W thermal ALD on W(110) with WCl6 as the precursor and NH3 as the co-reactant, doses: 10 Pa for 2 s then 100 Pa for 10 s, with 5 s purges by a mean-field microkinetic model on optB88-vdW//rev-vdW-DF2 (worse than guessing on published processes) (remark: this model missed its lab check; saturation is unsure, as dense layers rebuild the surface; no growth of W, with solid WCl4 favoured; that may be false, as this functional puts deposition too far uphill) => net areal density of W atoms added per cycle at 100 °C 0.00 atoms/nm²